Computed values

GGA-PBE predicts that the (101) surface plane of anti-ThCr2Si2-type BiCe2O2 (No. 139) (thickness t = 7.7 Å) has a work function of 2.25 eV.